Formula & Theory & Binding energy of a vacancy to the solute [eV] & pre-exponential frequency factor [THz] & E_a for solute diffusion [eV] & log₁₀[D_solute/(cm² s⁻¹)] \\
\hline
antimony in copper at 250°C & LDA & 0.597 & 3.57 & 1.66 & -18.04 \\